First-principles data

* fluorite-type CoSi2, In atom occupying a Si lattice site: PBEsol (remark: not checked against measurements) relaxation volume 10.2 Å³, slope of the formation energy with tensile biaxial strain in the (001) plane -96 meV/%, slope of the formation energy with tensile strain under uniaxial stress along [100] -30 meV/%
* NH3 on Mo(110) with 5.3 preadsorbed Cl atoms per nm², supercell area of 1.12 nm²: rev-vdW-DF2 net Bader charge on the adsorbate 0.09 e, work function change on adsorption -0.47 eV, highest harmonic wavenumber of the adsorbate 3435 cm-1
* H-transfer step from adsorbed CH3CH to the Pt(111) surface, CH3CH* → CH2CH* + H*: r2SCAN+rVV10//rev-vdW-DF2 (remark: the same calculation in rev-vdW-DF2 missed its lab check) activation barrier from the adsorbed reactant 0.50 eV
* gas-phase dissociative electron attachment e⁻ + MgH(NEtMe) → MgH + NEtMe⁻: r2SCAN-D4//ωB97X-D3(BJ) (remark: not checked against measurements) thermochemical threshold energy at 0 K 2.20 eV
* atomic O adsorbed on Ir(111) precovered with 1.2 (MeCp) per nm², 1.61 nm² cell: r2SCAN+rVV10//rev-vdW-DF2 (remark: the same calculation in rev-vdW-DF2 missed its lab check on clean surfaces) formation energy (against H2O(g) and H2(g)) 0.41 eV
* O at the coincidence interface between Rh(111) and bilayer graphene, interfacial area of 0.81 nm² per solute, 13:16 surface-cell matching, rotated 13.9°, strains of -1.6% and -1.6% applied to the graphene: r2SCAN+rVV10 (remark: the same calculation in r2SCAN missed its lab check; an idealized interface, with no sites tried inside the graphene; the host has moments that may be an artifact) Rice-Wang change in the work of separation per solute atom (negative if embrittling) (solute on the Rh fracture surface) -0.31 eV, change in the work of separation per area (solute on the Rh fracture surface) -0.06 J/m²
* gas-phase reaction Hf(MeCp)2(CH3)2 + cyclo[OSiH2OSiH2] → Hf(OSiH2OSiH2CH3)(MeCp)2(CH3), second reactant: a molecular model of a siloxane ring of two Si; surface modeled: silica: ωB97M-V//ωB97X-D3(BJ) Eckart tunneling factor at the highest transition state (100 °C) 1, Eckart tunneling factor at the highest transition state (200 °C) 1, Eckart tunneling factor at the highest transition state (300 °C) 1, Eckart tunneling factor at the highest transition state (400 °C) 1
* one Li atom on free-standing monolayer 1H-MoS2 with two S vacancies, one in each face and as close as they can be, at 2% biaxial tension: rev-vdW-DF2 on r2SCAN+rVV10 geometries (remark: not checked against measurements; the path crosses beside the opening) barrier to pass through the sheet from where it lands 4.05 eV
* isolated neutral O–Se atom pair, lowest state found, repulsive part of V(R), classical collision of moving O with stationary Se, lab-frame projectile energy: scalar-relativistic r2SCAN (remark: not checked against measurements) nuclear stopping cross section (at 120 eV) 83.9 eV Å², nuclear stopping cross section (at 361 eV) 152 eV Å², nuclear stopping cross section (at 1203 eV) 236 eV Å², nuclear stopping cross section (at 3608 eV) 316 eV Å²
* gas-phase reaction SeMeEt → SeMe + Et: PBE0-D3(BJ) Se-C distance to the leaving ligand in the reactant 1.951 Å, total Wiberg-Mayer bond order to the leaving ligand 0.99, relaxed force constant of the bond that breaks 249 N/m, Bader charge on the leaving ligand in the reactant -0.07 e, electronic dissociation energy to unrelaxed fragments 306 kJ/mol
* MeCHO adsorbed on amorphous SiO2 with 4.1 F per nm², coverage 0.69 per nm², reacted: its O on 1 Si, 1 of its C on 1 O, inserted into a surface bond, and in the surface 1 Si-O bond opened: RPBE-D3//r2SCAN+rVV10 (remark: not checked against measurements; one small patch, and a learned potential made the glass; the surface is metastable, as it has a lower form; other products may be lower) reactive adsorption energy from the gas (negative if exothermic) -0.80 eV
* reaction Ru(EtCp)2* → Ru(cyclo[C(CHCH3)CHCHCHCH])(EtCp)* + H* on Ru(0001) precovered with 7.5 NH per nm², supercell area of 1.59 nm²: harmonic transition-state theory on rev-vdW-DF2 (remark: this method missed its lab check on clean surfaces' barriers; any barrier to entering the layer is left out; may be too fast, as any rise to the separated fragments isn't counted) log10 of the reaction probability per collision from the gas (300 °C, if the layer doesn't block it) -5.2
* pristine (001) facet of m-HfO2, C atom (in C2H5S; bonded to 3 H and C) of reacted EtSH (split into C2H5S (on Hf) and H (on O)), adsorption density 0.95 nm⁻²: HSE06 ΔSCF on r2SCAN+rVV10 geometries (remark: its lab check passed, but had no case like this; the surface is metastable, as it has a lower form; other products may be lower) core-level C 1s binding energy (from the vacuum level of the adsorbate-free surface, calibrated to one measured line) 290.21 eV
* adsorbed BCl2 on W(110): rev-vdW-DF2 (remark: some starts fell apart, so it may be short-lived) net Bader charge on the adsorbate -0.88 e, work function change on adsorption (one adsorbate per 1.14 nm²) -0.16 eV, highest harmonic wavenumber of the adsorbate 633 cm-1
* solid Hf(C9H27Si4)(NMe2)3 (C9H27Si4 has SMILES C[Si](C)(C)[Si-]([Si](C)(C)C)[Si](C)(C)C), molecular solid, space group: R3c, formula units per primitive cell: 2: rev-vdW-DF2 (remark: this method missed its lab check on differences between like compounds; melting and decomposition are ignored; this method overstates metal-organics' vapor pressures, on average over tenfold; this functional's sublimation energies depend on the pseudopotentials) log10 of the vapor pressure in Pa (25 °C) -6.1, log10 of the vapor pressure in Pa (125 °C) -0.1, log10 of the vapor pressure in Pa (175 °C) 1.8, log10 of the vapor pressure in Pa (225 °C) 3.4, sublimation temperature at a vapor pressure of 1 Torr 457 K
* O interstitial in amorphous In-Zn-O (In:Zn = 1:3), at a site where it rests at charge 0 as a peroxide ion, with O bonded to Zn at 1.94 Å, Zn at 2.08 Å, Zn at 2.15 Å, and O bonded to Zn at 1.99 Å, Zn at 2.14 Å, Zn at 2.29 Å, Fermi level at the conduction band minimum, against ½O2: HSE06 (remark: a learned potential made the glass; not checked against measurements, and a related check on crystals missed; one site in one model) formation energy (charge 0) 0.81 eV